Simulation summary

Formula; Case; Functional; Remark; Areal density of contacts from the film's O to the electrode's Pt [per nm²]; Shortest length of contacts from the film's O to the electrode's Pt [Å]; Mean length of contacts from the film's O to the electrode's Pt [Å]; Areal density of contacts from the film's Sr to the electrode's Pt [per nm²]; Shortest length of contacts from the film's Sr to the electrode's Pt [Å]; Mean length of contacts from the film's Sr to the electrode's Pt [Å]
ferroelectric t-PbTiO₃(001) (P4mm) between (001)-oriented platinum plates with no voltage across them; 17 cation planes thick, ending in PbO, fcc Pt strained to fit the film, abrupt single-domain model, with Sr in place of all the outermost cations at its top interface, polarized away from the top interface, at the interface that the polarization points away from; r2SCAN+rVV10; not checked against measurements; 6.6; 1.97; 1.97; 33.2; 3.00; 3.63